Calculated properties

[r2SCAN] Mo_i in amorphous Hf2Si2O5N2, Fermi level at mid-gap (remark: not checked against measurements; a learned potential made the glass): q of the most stable charge state = 2 e
[DD-PBE0 on r2SCAN geometries] Fe_i in amorphous HfO2, Fermi level at mid-gap (remark: not checked against measurements; a learned potential made the glass): q of the most stable charge state = 2 e
[PBEsol on r2SCAN geometries] isolated Ti atom dissolved in a-SiOₓ of composition x = 1.5, Fermi level at mid-gap (remark: not checked against measurements; the glass is a bond-switching model; charge or spin leaves the guest in some cells): q of the most stable charge state = 1 e
[HSE06 on r2SCAN geometries] SiC [P63mc], interstitial C at the C core of the Frank partial of vacancy type, 4H polytype, Burgers vector 1/4[0001], line along ⟨11-20⟩, fault plane (0001), lowest core structure found, one defect per 12.3 Å of line (remark: not checked against measurements): stable q (core site, EF − EV = Eg/2) = 0.00 e, ground-state charge of the defect in bulk material away from the dislocation, EF at the middle of the band gap = 0.00 e, ε(+2/+1) − E_VBM,bulk at the core = 0.90 eV, ε(+1/0) − E_VBM,bulk at the core = 1.24 eV, (+2/+1) transition level above the bulk valence band maximum for the defect in bulk material = 0.99 eV, (+1/0) transition level above the bulk valence band maximum for the defect in bulk material = 1.52 eV
[DD-PBE0 on r2SCAN geometries] interstitial Sr in phosphosilicate glass, one P to every eight Si, Fermi level at mid-gap (remark: not checked against measurements; the glass is a bond-switching model): q of the most stable charge state = 2 e
[PBEsol on r2SCAN geometries] isolated Mg atom dissolved in a-SiOₓ of composition x = 1.75, Fermi level at mid-gap (remark: not checked against measurements; the glass is a bond-switching model; no lower charge was tried): q of the most stable charge state = 0.00 e
[HSE06 on r2SCAN geometries] interstitial Cs atom in porous organosilicate glass (SiCOH) with two methyls per three Si atoms, Fermi level at mid-gap (remark: not checked against measurements; the glass is a bond-switching model): q of the most stable charge state = 1 e
[HSE06 on r2SCAN geometries] ZnS [F-43m], Mg on Zn's site at the S core of the 30° Shockley partial, Burgers vector 1/6⟨112⟩, line along ⟨110⟩, glide plane (111), core structure: glide set, unreconstructed, one defect per 15.2 Å of line (remark: not checked against measurements): stable q (core site, EF − EV = Eg/2) = 0.00 e, ground-state charge of the defect in bulk material away from the dislocation, EF at the middle of the band gap = 0.00 e, ε(+2/0) − E_VBM,bulk at the core = 1.45 eV